When the (01-2) surface of Lu4Ti3O12 (space group P1) is calculated with r2SCAN, the specific surface energy is 0.98 J/m2.
We ran PBEsol on TaW3 (space group P4/mmm) and found that its net spin moment is 0.00 μB/atom.